HSE06 run on LaPSY (11-20) (space group R3m, no. 160), film thickness 8.1 Å finished: theoretical bandgap = 0.00 eV